Computed values

crystal; space group; theory; remark; ΔH_mix relative to Si₂S₃Se (Cm) and Ge₂S₃Se (Cm) [meV per atom]
Si₃GeS₆Se₂; No. 1; LDA; doubtful: it includes the strain energy of another functional's geometry; 2.943
SiGe₃S₆Se₂; No. 1; LDA; doubtful: it includes the strain energy of another functional's geometry; 2.766